Compound	System	Method	Remark	Result
α-cristobalite SiO2(101) with 4.9 single silanols per nm²	band of the Si-O stretch of OH bonded to Si (mixed with the bend of OH bonded to Si; motion of the slab's own bonds; 10 modes per cell) at the reacting site before the step O-H* + MoOCl4 → O-MoOCl3* + HCl, 1.6 nm² cell	rev-vdW-DF2	-	mean internuclear distance r of the bonds taking part in the stretch 1.645 Å
(110)-oriented silicon with hydrogen surface termination outside the reaction site	band of the Ge-Si stretch of SiH2 bonded to Cl and Ge (one mode per cell) at the reacting site after the step SiH2Cl2(g) → SiH2Cl* + Cl* (at two bonded surface atoms (bare Ge and bare Ge)), cell area 1.3 nm²	rev-vdW-DF2	the product may have lower forms	mean internuclear distance r of the bonds taking part in the stretch 2.408 Å
β-Si<sub>3</sub>N<sub>4</sub>(0001) with 6.0 NH<sub>2</sub>/nm² and 6.0 NH/nm²	band of the C-C stretch of CH3 bonded to C (mixed with the rock of CH3 bonded to C; skeletal bend at C bonded to three C and N; the highest in wavenumber of 3 such; 4 modes per cell) at the reacting site after the step N-H* + Mo(NtBu)2(NMe2)2 → N-Mo(NtBu)2(NMe2)* + HNMe2, cell area 1.5 nm²	r²SCAN+rVV10	the product may have lower forms	mean internuclear distance r of the bonds taking part in the stretch 1.533 Å; axial component of the bond's Cartesian interatomic force constant 15.9 eV/Å²; share of the assigned vibration in the band 52 %